Computed values

We ran r2SCAN+rVV10 on the antipolar Pbca phase of ZrO2 with In substituted on 6.25% of the cation sites and 1.56% of the O sites vacant for charge compensation (film constrained in plane to the (001) net of the polar phase, biaxially strained by 0%, own lowest-energy orientation, alloy modeled by one Zr30In2O63 SQS) and found that its Q_Bader(In), mean is 2.01 e, its Q_Bader(Zr), mean is 2.69 e and its Q_Bader(O), mean is -1.34 e.